Calculated properties

Compound  Space group  Theory  Theoretical density [g/cm^3]  Energy relative to the most stable decomposition products [meV atom⁻¹]  Cohesive energy [eV/atom]  DOS at the Fermi level [per eV per atom]
ordered CuTe$_{0.25}$Se$_{0.75}$  Pmn2$_1$  r²SCAN+rVV10  6.16  38  3.52  0.68